α-cristobalite SiO2(101) with 4.9 single silanols per nm², O atom (in CH3AlClO3; bonded to 2 O) of the adsorbed product of the step O-AlMeCl* + O3 → O-AlCl(CH2-OOOH)* (earlier: AlMe2Cl monomer binds at O-H and loses Me as CH4), coverage 0.61 per nm² by r2SCAN ΔSCF on r2SCAN+rVV10 geometries (remark: its lab check passed, but had no case like this; the product may have lower forms; less sure, as electrons probably drifted into a level that the hole pulls down) => O 1s core ionization energy (relative to the vacuum level of the surface with no adsorbate, calibrated using one experimental peak) 541.01 eV, binding energy offset of the oxygen 1s photoemission peak from the substrate's own peak 3.03 eV, core-hole screening contribution to the O 1s BE shift relative to the substrate signal -0.41 eV
monoclinic HfO2 [P21/c], Sr on Hf's site next to Ta on Hf's site, charge -1, atom: O with 1 Ta at 1.94 Å, 1 Hf at 1.99 Å and 1 Sr at 2.28 Å, 1.9 Å from the defect by DFT-r2SCAN => net Bader charge on O in the ground state -1.24 e, shift in the QTAIM atomic charge of O from its value in the defect-free crystal 0.05 e